First-principles data

We ran MACE-MPA-0 (machine-learned potential) on tetragonal CdTe2Zn (I-42d, No. 122) and found that its energy relative to the R3m structure is -14.77 meV/atom.

When hexagonal InS2Sc (P6_3/mmc, No. 194) is calculated with MS2 (remark: doubtful: it includes the strain energy of another functional's geometry), the energy relative to the R3m structure is -12.76 meV/atom.